Relaxed structures from a DFT study of an O vacancy near the interface of amorphous La2O3 on amorphous SiO2

They can include metastable forms and reference structures, such as a clean host or a free molecule. Learned potentials proposed many of the starting structures, and made any amorphous part.

A periodic cell (La36O123Si35, charge -2), relaxed in r2SCAN:
194
Lattice="11 0 0 0 11 0 0 0 26.0342" pbc="T T T"
Si 1.341 3.923 0.073
La 4.903 10.455 0.107
O 5.659 8.102 0.252
O 0.935 8.225 0.292
La 1.311 0.891 0.434
O 7.382 10.822 0.561
O 9.945 0.449 0.78
La 8.697 3.02 0.811
O 2.693 3.347 0.836
O 0.088 3.278 0.863
La 10.297 6.498 0.977
O 2.997 10.505 1.061
La 2.802 7.085 1.428
O 6.087 3.295 1.501
O 8.775 4.95 2.243
O 5.368 10.626 2.438
O 9.436 8.255 2.516
La 7.19 9.021 2.584
O 0.871 6.26 2.668
O 1.232 0.962 2.843
La 6.425 5.365 2.769
O 8.545 2.022 2.851
O 4.052 5.677 2.904
La 10.062 0.045 3.273
O 3.057 8.379 3.312
La 6.281 1.623 3.418
La 2.613 3.832 3.381
La 3.07 10.673 3.526
O 6.395 7.453 4.043
O 3.979 2.187 4.086
La 9.435 3.846 4.391
La 10.903 7.518 4.361
O 6.821 4.027 4.477
O 7.974 10.127 4.494
O 0.394 9.809 4.774
O 0.868 3.707 4.948
O 10.063 1.574 5.033
La 4.017 7.144 4.973
O 3.558 4.869 5.588
O 9.576 5.873 5.593
O 6.408 1.475 5.719
La 1.182 1.463 5.904
O 1.748 7.29 5.973
O 2.948 10.72 5.995
La 5.297 3.445 6.225
La 7.55 8.409 6.18
La 8.475 0.881 6.526
La 1.517 5.097 6.829
O 5.256 8.108 6.86
La 1.106 9.31 7.063
O 9.667 8.305 7.324
O 8.794 3.127 7.489
O 10.717 0.365 7.674
O 7.377 10.161 7.682
La 4.767 10.391 7.708
O 1.577 2.8 7.754
La 8.849 5.689 7.919
O 6.256 4.855 8.065
O 4.999 1.934 8.282
O 10.926 5.236 8.606
O 2.709 9.686 8.611
O 2.916 5.352 8.853
La 4.879 6.747 9.05
La 10.579 2.748 9.148
La 7.048 2.879 9.204
La 9.374 9.746 9.241
La 3.216 2.909 9.427
O 5.087 9.074 9.788
O 8.873 1.316 9.973
O 8.621 4.365 10.114
La 1.157 6.026 10.519
O 0.266 8.866 10.544
O 1.146 3.671 10.781
O 2.598 1.183 10.909
La 2.716 9.717 10.867
O 5.968 6.466 11.19
O 3.082 7.223 11.178
O 8.501 9.952 11.498
O 6.526 2.438 11.555
O 4.142 3.784 11.576
La 6.43 8.804 11.577
La 8.016 5.396 12.002
La 8.545 1.186 12.217
Si 5.389 3.172 12.44
O 4.861 10.497 12.383
La 2.014 2.558 12.6
La 10.251 8.754 12.65
La 4.253 6.101 12.823
O 10.882 6.358 12.835
O 0.025 1.409 13.013
O 8.921 3.45 13.236
O 1.577 9.572 13.189
O 5.996 4.419 13.255
O 4.633 2.034 13.387
O 2.039 4.972 13.408
O 8.194 7.568 13.399
Si 4.756 0.418 13.667
O 5.677 7.779 13.876
Si 0.704 5.637 14.03
O 9.499 10.687 14.089
O 3.372 0.146 14.487
Si 10.611 0.776 14.459
O 6.112 0.274 14.596
Si 7.114 7.741 14.593
Si 2.071 10.164 14.582
Si 9.501 3.526 14.723
O 10.787 4.526 14.805
O 0.907 0.124 15.242
O 1.112 6.737 15.23
O 9.974 2.062 15.288
O 3.693 6.378 15.487
O 7.371 9.101 15.472
O 2.509 8.935 15.584
O 8.315 4.078 15.716
O 7.333 6.555 15.699
Si 6.705 10.494 15.887
Si 2.404 7.372 15.979
O 5.689 4.633 16.271
Si 7.267 5.108 16.37
Si 4.301 5.349 16.633
O 7.786 0.42 16.671
O 3.105 4.28 16.92
O 5.46 10.242 16.908
O 0.963 2.836 17.669
Si 8.264 1.168 18.006
O 7.651 5.195 17.966
O 4.482 6.285 17.953
O 9.875 1.32 18.1
Si 2.38 3.466 18.113
O 7.57 2.621 18.179
Si 3.289 7.396 18.21
Si 5.184 9.85 18.44
O 3.395 2.278 18.517
O 3.935 8.842 18.52
Si 10.755 2.533 18.71
O 9.793 3.832 18.874
Si 8.171 3.963 18.873
O 6.527 9.154 19.073
O 4.817 0.186 19.292
O 7.825 0.375 19.335
O 1.968 4.414 19.372
O 2.562 6.925 19.574
Si 3.758 1.304 19.752
Si 7.6 9.944 20.002
O 0.363 2.164 20.174
O 9.053 9.246 20.213
O 2.432 0.548 20.288
O 7.677 4.089 20.405
Si 2.448 5.55 20.418
O 4.372 2.275 20.901
O 3.849 4.96 20.99
Si 1.095 1.031 21.081
O 0.316 8.228 21.178
O 0.042 10.822 21.183
Si 10.248 9.431 21.319
O 6.86 10.184 21.407
O 1.45 5.933 21.65
Si 4.365 3.642 21.774
Si 7.439 3.834 21.978
Si 1.327 7.477 22.205
O 2.869 8.044 22.17
O 5.851 3.933 22.294
O 1.598 1.611 22.501
O 7.954 2.36 22.451
O 9.518 9.414 22.744
O 8.146 4.987 22.838
Si 6.278 10.117 22.88
O 4.727 9.688 22.985
O 3.446 3.432 23.087
Si 3.859 8.374 23.398
O 6.319 0.574 23.579
Si 2.441 2.283 23.726
O 0.828 7.762 23.71
O 7.137 9.061 23.747
O 4.903 7.21 23.784
Si 7.519 1.663 23.869
Si 8.719 8.719 23.941
O 8.944 7.143 23.979
Si 8.286 5.685 24.295
O 8.757 0.837 24.526
O 1.357 3.08 24.644
O 3.371 1.423 24.72
O 0.943 10.351 24.673
O 3.027 8.701 24.758
O 6.973 2.744 24.896
Si 1.324 8.841 24.905
O 6.831 5.961 24.993
O 9.196 4.939 25.343
Si 5.483 6.839 25.287
O 9.171 9.318 25.364
La 4.829 3.507 25.719
Si 8.811 10.842 25.865
O 1.343 5.502 25.99
O 4.482 5.789 25.982

A periodic cell (La36O123Si35, charge -1, net moment 1 μB), relaxed in r2SCAN:
194
Lattice="11 0 0 0 11 0 0 0 26.0342" pbc="T T T"
Si 1.329 3.938 0.039
O 4.523 5.737 0.024
La 4.905 10.504 0.096
O 0.922 8.206 0.275
La 1.39 0.88 0.442
O 5.716 8.043 0.351
O 7.453 10.814 0.622
O 10.005 0.468 0.776
La 8.699 3.031 0.786
O 2.676 3.375 0.811
O 0.086 3.34 0.887
La 10.332 6.468 0.896
O 2.982 10.322 1.088
La 2.829 7.135 1.345
O 6.222 3.44 1.541
O 8.818 5.013 2.221
La 7.257 9.032 2.516
O 5.387 10.517 2.537
O 0.948 6.153 2.572
O 9.555 8.321 2.553
La 6.465 5.441 2.739
O 1.299 0.956 2.895
O 8.546 2.034 2.877
O 4.099 5.808 2.935
La 10.068 0.083 3.255
La 6.228 1.664 3.28
La 2.666 3.959 3.26
O 2.676 8.318 3.407
La 3.127 10.6 3.46
O 6.39 7.55 4.083
O 3.952 2.33 4.177
La 0.213 7.616 4.195
La 9.551 3.948 4.254
O 6.915 4.161 4.53
O 8.031 10.188 4.475
O 0.968 3.767 4.832
O 0.389 9.905 4.869
O 10.171 1.686 5.022
La 4.011 7.197 4.976
O 6.333 1.492 5.635
La 1.337 1.592 5.639
O 3.563 5.012 5.643
O 9.951 5.845 5.662
O 3.046 10.699 5.985
La 5.299 3.498 6.141
O 1.781 7.405 6.122
La 7.433 8.496 6.113
La 8.428 0.974 6.358
La 1.426 5.164 6.769
O 5.257 8.164 6.906
La 1.293 9.514 7.044
O 8.732 3.074 7.582
O 7.375 10.327 7.645
O 1.55 2.771 7.659
La 4.845 10.526 7.711
O 10.565 0.214 7.794
La 8.797 5.603 7.822
O 8.852 7.92 7.905
O 6.259 4.944 8.092
O 5.024 2.005 8.288
O 10.91 5.192 8.624
O 2.778 9.951 8.682
O 2.887 5.371 8.884
La 4.83 6.767 9.037
La 10.591 2.691 9.085
La 9.277 9.853 9.191
La 7.017 2.942 9.261
La 3.166 2.916 9.373
O 5.162 9.106 9.801
O 8.889 1.364 10.088
O 8.524 4.557 10.166
La 1.163 6.022 10.472
O 0.178 8.621 10.576
O 1.122 3.642 10.739
O 2.591 1.2 10.923
La 2.76 9.769 10.899
O 6.115 6.563 11.144
O 3.17 7.251 11.134
O 4.157 3.784 11.534
O 8.477 9.838 11.455
O 6.518 2.39 11.601
La 6.342 8.86 11.681
La 8.007 5.335 12.155
La 8.527 1.145 12.271
Si 5.364 3.151 12.434
O 4.763 10.508 12.433
La 1.968 2.579 12.578
La 10.286 8.755 12.685
La 4.247 6.097 12.791
O 10.756 6.32 12.818
O 0.033 1.371 13.054
O 5.982 4.413 13.23
O 1.581 9.602 13.181
O 8.903 3.374 13.269
O 2.003 5.046 13.277
O 4.583 2.053 13.405
O 8.171 7.593 13.373
Si 4.704 0.443 13.719
O 5.661 7.738 13.895
Si 0.663 5.63 13.974
O 9.487 10.657 14.091
Si 10.606 0.735 14.495
O 3.337 0.167 14.554
O 6.09 0.272 14.592
Si 7.111 7.735 14.598
Si 2.062 10.146 14.606
Si 9.517 3.478 14.748
O 10.833 4.447 14.744
O 1.078 6.725 15.169
O 0.869 0.047 15.288
O 9.971 2.019 15.323
O 3.654 6.312 15.441
O 2.52 8.881 15.54
O 7.347 9.103 15.456
O 8.348 4.087 15.717
O 7.373 6.538 15.675
Si 6.687 10.496 15.897
Si 2.383 7.322 15.951
O 5.701 4.629 16.224
Si 7.276 5.099 16.372
Si 4.298 5.311 16.603
O 7.777 0.418 16.662
O 3.12 4.231 16.906
O 5.447 10.24 16.911
O 0.952 2.828 17.646
O 4.486 6.27 17.901
Si 8.251 1.151 18.015
O 7.632 5.179 17.966
O 9.861 1.306 18.096
Si 2.375 3.435 18.106
O 7.555 2.604 18.181
Si 3.284 7.362 18.188
Si 5.165 9.827 18.442
O 3.375 2.238 18.515
O 3.916 8.817 18.471
Si 10.745 2.525 18.693
O 9.781 3.825 18.847
Si 8.16 3.948 18.877
O 6.507 9.127 19.071
O 4.79 0.15 19.302
O 7.809 0.34 19.328
O 1.969 4.399 19.353
O 2.582 6.893 19.559
Si 3.73 1.27 19.76
Si 7.587 9.909 20.006
O 0.357 2.165 20.151
O 9.04 9.21 20.212
O 2.399 0.516 20.285
O 7.674 4.075 20.407
Si 2.445 5.525 20.415
O 4.341 2.24 20.907
O 3.832 4.922 21.002
Si 1.062 1.022 21.065
O 0.355 8.249 21.16
O 10.99 10.831 21.162
Si 10.245 9.414 21.309
O 6.85 10.145 21.413
O 1.438 5.93 21.631
Si 4.349 3.603 21.788
Si 7.433 3.818 21.981
Si 1.346 7.474 22.195
O 2.909 7.989 22.194
O 5.843 3.885 22.29
O 1.554 1.612 22.48
O 7.974 2.352 22.453
O 9.53 9.383 22.742
O 8.119 4.992 22.831
Si 6.289 10.094 22.898
O 4.743 9.656 23.029
O 3.437 3.388 23.107
Si 3.883 8.33 23.436
O 6.339 0.561 23.582
Si 2.4 2.253 23.716
O 0.821 7.779 23.689
O 7.161 9.054 23.772
Si 7.545 1.646 23.868
O 4.93 7.188 23.866
O 8.968 7.128 24.011
Si 8.741 8.705 23.954
Si 8.297 5.667 24.293
O 8.777 0.816 24.532
O 1.318 3.047 24.644
O 3.296 1.35 24.7
O 0.953 10.357 24.697
O 3.017 8.663 24.771
O 7.021 2.733 24.9
Si 1.322 8.839 24.893
O 6.876 5.943 25.044
O 9.237 4.898 25.305
Si 5.518 6.792 25.364
O 9.205 9.311 25.375
La 4.853 3.372 25.751
O 1.357 5.516 25.904
Si 8.862 10.839 25.877

A periodic cell (La36O123Si35, charge +2), relaxed in r2SCAN:
194
Lattice="11 0 0 0 11 0 0 0 26.0342" pbc="T T T"
La 4.968 10.521 0.127
O 4.705 5.87 0.257
O 5.829 8.213 0.289
La 1.369 0.986 0.361
O 0.953 8.274 0.371
O 7.449 10.903 0.618
O 2.7 3.493 0.662
O 10.001 0.551 0.784
La 8.714 3.096 0.77
O 0.122 3.429 0.882
La 10.25 6.553 0.883
O 3.03 10.597 1.085
La 2.748 7.037 1.419
O 5.87 3.28 1.51
O 8.64 5.032 2.176
O 9.575 8.322 2.5
La 7.31 9.07 2.524
O 5.381 10.636 2.478
O 0.832 6.154 2.562
La 6.198 5.404 2.709
O 1.341 1.231 2.843
O 8.498 2.104 2.853
La 2.346 3.822 3.083
La 10.12 0.25 3.231
O 3.871 5.642 3.236
O 2.627 8.339 3.317
La 6.286 1.695 3.36
La 3.049 10.6 3.468
O 6.319 7.544 3.933
La 0.234 7.726 4.148
La 9.318 4.122 4.31
O 6.724 4.063 4.446
O 8.206 10.176 4.447
O 3.526 2.455 4.561
O 0.702 10.149 4.797
O 0.852 4.011 4.888
O 10.146 1.828 4.953
La 4.05 7.423 5.111
O 9.408 6.192 5.524
O 6.34 1.459 5.627
La 1.304 1.734 5.584
O 3.531 9.89 5.834
La 7.75 8.279 6.025
O 1.659 7.45 6.093
La 5.207 3.473 6.228
La 8.476 0.93 6.341
O 3.868 5.519 6.704
La 1.569 5.19 6.78
O 5.616 8.035 6.867
La 1.51 9.625 7.011
O 8.819 3.042 7.488
O 1.746 2.82 7.559
O 7.568 10.227 7.596
O 10.724 0.252 7.678
La 5.103 10.343 7.655
La 8.813 5.531 7.915
O 6.442 4.765 8.045
O 8.872 7.821 8.071
O 5.159 1.885 8.228
O 0.052 5.109 8.529
O 2.886 10.653 8.609
La 5.03 6.591 8.747
La 10.652 2.569 8.952
La 9.421 9.797 9.191
La 3.121 2.009 9.342
La 7.09 2.804 9.252
O 4.976 8.927 9.746
O 8.979 1.248 9.983
O 8.654 4.434 10.152
O 3.126 6.277 10.167
O 1.21 3.337 10.573
La 0.955 5.729 10.568
O 0.345 8.659 10.591
O 6.151 6.482 10.972
La 2.654 9.569 10.966
O 2.489 0.798 11.165
O 4.17 3.414 11.244
O 8.512 9.736 11.395
O 6.516 2.067 11.514
La 6.335 8.78 11.608
La 7.997 5.284 12.122
La 8.601 1.08 12.218
Si 5.348 2.904 12.251
La 4.264 5.855 12.302
O 10.434 6.079 12.514
O 4.743 10.324 12.493
La 1.96 2.438 12.6
La 10.268 8.698 12.725
O 2.784 7.611 12.907
O 5.918 4.234 12.968
O 1.678 4.843 13.037
O 10.94 1.515 13.159
O 1.355 9.892 13.167
O 4.532 1.929 13.306
O 8.713 3.291 13.267
O 8.192 7.558 13.351
Si 4.665 0.344 13.715
Si 0.368 5.507 13.729
O 5.68 7.499 13.71
O 9.492 10.646 14.082
Si 2.378 7.448 14.445
Si 7.061 7.655 14.517
O 3.299 0.161 14.585
O 6.046 0.293 14.61
Si 10.532 0.782 14.561
O 0.852 6.842 14.576
Si 1.949 10.245 14.611
O 10.538 4.522 14.724
Si 9.294 3.446 14.755
O 3.417 6.305 15.088
O 2.362 8.816 15.348
O 7.207 9.062 15.343
O 0.821 0.164 15.38
O 9.799 2.025 15.38
O 8.08 4.018 15.695
O 7.34 6.535 15.669
Si 6.656 10.466 15.864
O 5.466 4.813 16.153
Si 7.087 5.108 16.344
Si 4.052 5.543 16.354
O 7.764 0.313 16.697
O 5.411 10.221 16.9
O 2.927 4.575 16.98
O 4.321 6.756 17.476
O 0.879 2.995 17.675
Si 8.25 1.15 17.989
O 7.406 5.139 17.952
O 9.853 1.365 18.061
O 7.482 2.569 18.142
Si 2.277 3.643 18.128
O 3.368 2.513 18.497
Si 5.241 10.074 18.475
Si 3.646 7.595 18.59
Si 10.667 2.611 18.692
O 3.922 9.111 18.737
Si 8.016 3.932 18.851
O 9.643 3.866 18.857
O 6.496 9.26 19.125
O 4.871 0.45 19.21
O 7.879 0.397 19.366
O 1.875 4.533 19.441
O 2.71 6.961 19.646
Si 3.739 1.494 19.696
O 0.3 2.244 20.146
Si 7.624 9.992 20.065
O 2.425 0.683 20.178
O 9.046 9.245 20.285
O 7.516 4.061 20.39
Si 2.436 5.573 20.514
O 4.348 2.384 20.906
Si 1.077 1.106 21.002
O 3.881 5.041 20.997
O 0.06 10.868 21.12
O 0.378 8.294 21.224
Si 10.282 9.481 21.338
O 6.848 10.249 21.45
O 1.457 6.007 21.714
Si 4.358 3.717 21.808
Si 7.399 3.868 21.984
Si 1.348 7.548 22.287
O 2.913 8.058 22.27
O 1.596 1.66 22.431
O 5.822 3.97 22.411
O 7.929 2.406 22.476
O 8.132 5.056 22.786
O 9.598 9.48 22.792
Si 6.314 10.133 22.939
O 3.369 3.549 23.078
O 4.778 9.671 23.113
Si 3.887 8.372 23.518
O 6.348 0.583 23.665
Si 2.385 2.352 23.665
O 0.84 7.831 23.785
O 7.203 9.064 23.755
Si 7.541 1.696 23.893
O 4.876 7.174 23.95
O 9.019 7.18 24.031
Si 8.789 8.762 23.966
Si 8.33 5.717 24.252
O 8.799 0.894 24.544
O 1.248 3.107 24.574
O 3.329 1.52 24.674
O 0.973 10.399 24.737
O 7.004 2.769 24.943
O 3.048 8.728 24.868
O 6.898 5.989 25.011
Si 1.348 8.89 24.981
O 9.246 4.923 25.269
Si 5.601 6.9 25.408
O 9.208 9.373 25.403
La 4.852 3.59 25.576
O 1.329 5.606 25.842
Si 8.864 10.909 25.881
Si 1.3 4.027 25.972

A periodic cell (La36O123Si35, charge +2), relaxed in r2SCAN:
194
Lattice="11 0 0 0 11 0 0 0 26.0342" pbc="T T T"
O 4.532 5.791 0.045
Si 1.375 3.869 0.076
O 5.709 8.109 0.274
O 0.93 8.167 0.272
La 1.346 0.815 0.407
O 7.411 10.834 0.545
O 9.963 0.463 0.796
La 8.717 2.956 0.751
O 2.739 3.313 0.838
La 10.381 6.373 0.818
O 0.113 3.325 0.938
O 3.059 10.406 1.058
La 2.825 7.131 1.358
O 6.046 3.287 1.556
O 8.802 5.006 2.171
O 5.418 10.632 2.439
La 7.272 9.054 2.467
O 0.939 6.149 2.562
La 6.476 5.354 2.727
O 9.577 8.506 2.696
O 1.288 0.835 2.904
O 8.586 2.04 2.872
O 4.132 5.817 2.945
La 10.069 0.042 3.275
La 2.765 3.931 3.261
La 6.341 1.617 3.433
O 2.713 8.354 3.418
La 3.197 10.643 3.407
O 6.46 7.515 4.003
O 3.919 2.2 4.181
La 9.68 3.96 4.17
La 0.237 7.615 4.202
O 7.923 10.331 4.425
O 6.899 4.015 4.511
O 1.038 3.773 4.801
O 10.203 1.716 5.031
La 4.088 7.21 4.952
O 0.324 9.859 5.104
La 1.384 1.6 5.634
O 10.005 5.832 5.641
O 3.627 5.026 5.663
O 6.251 1.357 5.85
La 7.558 8.498 6.043
O 1.841 7.438 6.148
O 3.051 10.733 6.104
La 5.338 3.552 6.212
La 8.523 1.014 6.402
La 1.449 5.169 6.76
O 5.433 8.182 6.812
La 1.393 9.484 7.069
La 5.083 10.783 7.411
O 1.608 2.8 7.635
O 8.749 3.077 7.626
O 7.455 10.348 7.653
La 8.847 5.629 7.838
O 10.685 0.261 7.865
O 8.951 7.95 7.885
O 6.198 4.959 8.069
O 5.042 2.026 8.324
O 10.939 5.199 8.626
O 3.433 9.202 8.777
O 2.904 5.395 8.891
La 4.764 6.784 8.931
La 10.655 2.64 9.089
La 9.338 9.873 9.221
La 7.055 2.985 9.309
La 3.188 2.946 9.383
O 4.661 9.388 9.59
O 8.913 1.391 10.115
O 8.466 4.667 10.172
La 1.171 5.995 10.511
O 0.243 8.847 10.602
O 1.134 3.658 10.73
O 2.447 1.154 10.805
La 2.539 9.795 11.043
O 6.054 6.737 11.054
O 3.117 7.311 11.189
O 8.381 9.825 11.437
O 4.117 3.778 11.533
O 6.495 2.388 11.605
La 6.284 8.874 11.746
La 8.002 5.38 12.192
La 8.512 1.174 12.301
Si 5.34 3.16 12.428
O 4.676 10.509 12.419
La 1.944 2.591 12.576
La 10.212 8.787 12.743
La 4.185 6.12 12.817
O 10.676 6.356 12.816
O 0.052 1.37 13.075
O 8.906 3.403 13.235
O 5.958 4.455 13.174
O 1.933 5.084 13.191
O 1.523 9.599 13.236
O 8.074 7.671 13.336
O 4.55 2.058 13.387
Si 4.663 0.446 13.72
O 5.608 7.802 13.867
Si 0.619 5.66 13.956
O 9.476 10.67 14.077
O 3.289 0.188 14.547
Si 10.595 0.747 14.518
O 6.063 0.257 14.559
Si 7.05 7.77 14.61
Si 9.498 3.498 14.734
O 10.823 4.455 14.719
Si 2.031 10.15 14.663
O 1.06 6.753 15.128
O 0.831 0.043 15.331
O 9.93 2.032 15.303
O 3.62 6.293 15.427
O 7.307 9.122 15.469
O 7.321 6.535 15.621
O 2.518 8.88 15.558
O 8.318 4.112 15.67
Si 6.651 10.524 15.908
Si 2.36 7.314 15.962
O 5.677 4.624 16.199
Si 7.244 5.104 16.36
Si 4.268 5.289 16.599
O 7.75 0.447 16.651
O 3.093 4.207 16.893
O 5.404 10.28 16.904
O 0.935 2.803 17.672
O 7.628 5.191 17.94
O 4.466 6.253 17.887
Si 8.225 1.165 18.021
O 9.836 1.311 18.11
Si 2.362 3.415 18.111
O 7.536 2.623 18.177
Si 3.276 7.352 18.195
Si 5.148 9.83 18.436
O 3.378 2.235 18.528
O 3.908 8.807 18.452
Si 10.727 2.519 18.726
O 9.764 3.824 18.872
Si 8.146 3.963 18.872
O 6.505 9.125 19.026
O 4.777 0.133 19.325
O 7.771 0.347 19.326
O 1.964 4.391 19.35
O 2.586 6.887 19.571
Si 3.719 1.259 19.771
Si 7.581 9.897 19.974
O 0.337 2.157 20.189
O 9.045 9.226 20.19
O 2.383 0.509 20.289
O 7.634 4.104 20.398
Si 2.439 5.51 20.412
O 4.323 2.221 20.936
O 3.819 4.907 21.019
Si 1.058 1.01 21.086
O 0.356 8.241 21.148
O 10.984 10.825 21.219
Si 10.241 9.403 21.295
O 6.838 10.078 21.393
O 1.437 5.917 21.634
Si 4.339 3.592 21.796
Si 7.411 3.844 21.968
Si 1.342 7.462 22.172
O 2.902 7.999 22.188
O 5.827 3.883 22.325
O 1.595 1.567 22.514
O 7.969 2.39 22.465
O 9.523 9.308 22.732
O 8.087 5.028 22.826
Si 6.31 10.05 22.879
O 3.448 3.383 23.146
O 4.757 9.644 23.09
Si 3.883 8.306 23.421
O 6.383 0.518 23.567
Si 2.444 2.209 23.734
O 0.828 7.742 23.685
Si 7.544 1.646 23.85
O 4.93 7.149 23.833
O 7.164 9.004 23.774
Si 8.748 8.673 23.964
O 8.982 7.099 24.145
Si 8.286 5.635 24.305
O 8.807 0.87 24.536
O 3.383 1.348 24.741
O 1.349 2.954 24.705
O 0.974 10.315 24.706
O 3.035 8.623 24.785
O 6.965 2.677 24.926
Si 1.334 8.789 24.878
O 6.856 5.895 25.078
O 9.217 4.814 25.292
Si 5.527 6.82 25.332
O 9.209 9.328 25.369
La 4.861 3.518 25.651
Si 8.848 10.85 25.845
O 1.411 5.448 25.92
La 4.942 10.461 26.016

A periodic cell (La36O123Si35, charge +1, net moment 1 μB), relaxed in r2SCAN:
194
Lattice="11 0 0 0 11 0 0 0 26.0342" pbc="T T T"
La 4.949 10.517 0.102
O 4.699 5.864 0.258
O 5.825 8.205 0.306
La 1.365 0.96 0.361
O 0.938 8.249 0.373
O 7.44 10.901 0.618
O 2.715 3.477 0.664
O 9.996 0.531 0.804
La 8.719 3.085 0.768
O 0.133 3.405 0.884
La 10.25 6.54 0.876
O 3.027 10.574 1.096
La 2.745 7.037 1.412
O 5.875 3.286 1.501
O 8.645 5.021 2.181
O 9.568 8.316 2.507
La 7.299 9.073 2.517
O 5.379 10.638 2.483
O 0.832 6.147 2.562
La 6.196 5.405 2.692
O 1.344 1.218 2.856
O 8.494 2.098 2.859
La 2.348 3.817 3.075
La 10.119 0.239 3.24
O 3.873 5.636 3.238
La 6.277 1.701 3.347
O 2.629 8.33 3.32
La 3.055 10.59 3.469
O 6.315 7.546 3.93
La 0.231 7.716 4.147
La 9.31 4.116 4.313
O 6.722 4.076 4.439
O 8.206 10.171 4.455
O 3.534 2.455 4.556
O 0.699 10.137 4.804
O 0.853 4.003 4.884
O 10.148 1.822 4.955
La 4.052 7.417 5.114
O 9.418 6.189 5.522
O 6.351 1.476 5.615
La 1.307 1.728 5.582
O 3.532 9.882 5.839
La 7.75 8.282 6.023
O 1.659 7.446 6.095
La 5.21 3.48 6.224
La 8.473 0.933 6.342
O 3.867 5.515 6.706
La 1.568 5.186 6.776
O 5.619 8.032 6.871
La 1.51 9.62 7.016
O 8.83 3.053 7.476
O 1.752 2.821 7.553
O 7.567 10.228 7.591
O 10.733 0.26 7.673
La 5.102 10.335 7.668
La 8.822 5.539 7.92
O 6.449 4.774 8.04
O 8.891 7.83 8.06
O 5.168 1.89 8.22
O 0.06 5.11 8.53
O 2.887 10.658 8.606
La 5.033 6.595 8.768
La 10.66 2.572 8.948
La 7.098 2.814 9.245
La 9.431 9.804 9.195
La 3.13 2.017 9.345
O 4.985 8.936 9.744
O 8.983 1.258 9.972
O 8.653 4.443 10.146
O 3.136 6.284 10.178
O 1.223 3.33 10.566
La 0.976 5.715 10.579
O 0.345 8.695 10.576
O 6.154 6.496 10.976
La 2.656 9.576 10.977
O 2.515 0.81 11.165
O 4.173 3.427 11.239
O 8.515 9.748 11.387
O 6.516 2.069 11.492
La 6.345 8.789 11.625
La 8.002 5.303 12.127
La 8.603 1.096 12.217
Si 5.357 2.912 12.237
La 4.273 5.869 12.349
O 10.433 6.092 12.493
O 4.761 10.333 12.507
La 1.979 2.438 12.616
La 10.277 8.713 12.727
O 5.936 4.241 12.947
O 2.769 7.621 12.89
O 1.657 4.84 13.027
O 10.94 1.55 13.147
O 1.353 9.935 13.135
O 4.552 1.942 13.298
O 8.7 3.3 13.259
O 8.2 7.579 13.338
Si 4.681 0.36 13.727
Si 0.355 5.521 13.722
O 5.701 7.497 13.708
O 9.502 10.669 14.055
Si 2.378 7.454 14.442
Si 10.532 0.811 14.549
O 0.838 6.865 14.548
Si 7.08 7.67 14.524
O 3.288 0.201 14.559
O 6.049 0.312 14.632
Si 1.949 10.271 14.587
O 10.506 4.55 14.712
Si 9.267 3.466 14.755
O 3.404 6.303 15.055
O 2.361 8.845 15.298
O 7.226 9.089 15.316
O 0.821 0.19 15.357
O 9.789 2.044 15.367
O 8.049 4.029 15.682
O 7.389 6.552 15.663
Si 6.649 10.469 15.892
O 5.46 4.884 16.144
Si 7.072 5.137 16.353
Si 4.029 5.605 16.398
O 7.77 0.311 16.718
O 2.935 4.517 16.907
O 5.407 10.198 16.895
O 4.219 6.764 17.513
O 0.898 2.996 17.706
Si 8.254 1.145 18.015
O 7.426 5.142 17.951
O 9.858 1.378 18.067
Si 2.309 3.661 18.124
O 7.488 2.568 18.156
Si 3.143 7.706 18.316
O 3.385 2.514 18.51
Si 5.164 9.988 18.471
Si 10.681 2.617 18.71
O 3.852 9.102 18.69
Si 8.024 3.936 18.854
O 9.65 3.869 18.872
O 6.491 9.259 19.105
O 4.873 0.416 19.19
O 7.907 0.397 19.399
O 1.935 4.58 19.416
Si 3.752 1.46 19.68
O 2.824 7.017 19.744
Si 7.593 9.979 20.054
O 2.418 0.676 20.165
O 0.294 2.241 20.174
O 9.016 9.229 20.306
O 7.522 4.059 20.396
Si 2.518 5.633 20.487
O 4.359 2.322 20.922
Si 1.08 1.085 20.997
O 3.904 4.988 21.031
O 0.057 10.849 21.115
O 0.355 8.269 21.238
Si 10.27 9.464 21.334
O 6.816 10.233 21.449
O 1.52 5.997 21.729
Si 4.367 3.665 21.808
Si 7.404 3.858 21.985
Si 1.362 7.532 22.273
O 2.901 8.118 22.3
O 1.604 1.609 22.444
O 5.833 3.906 22.433
O 7.974 2.412 22.49
O 8.117 5.058 22.794
O 9.602 9.481 22.803
Si 6.314 10.134 22.943
O 3.406 3.48 23.11
O 4.779 9.695 23.198
Si 3.881 8.381 23.537
O 6.372 0.588 23.666
Si 2.399 2.3 23.671
O 0.843 7.805 23.783
O 7.204 9.064 23.761
Si 7.562 1.699 23.894
O 4.876 7.178 23.958
Si 8.789 8.76 23.967
O 9.014 7.176 24.051
Si 8.323 5.712 24.257
O 8.815 0.902 24.565
O 1.265 3.067 24.584
O 3.326 1.462 24.703
O 0.968 10.373 24.753
O 3.044 8.703 24.905
O 7.018 2.765 24.953
O 6.894 5.982 25.027
Si 1.34 8.858 24.976
O 9.239 4.915 25.273
Si 5.596 6.898 25.413
O 9.201 9.367 25.411
La 4.861 3.589 25.547
O 1.333 5.581 25.849
Si 8.86 10.902 25.889
Si 1.313 4 25.971
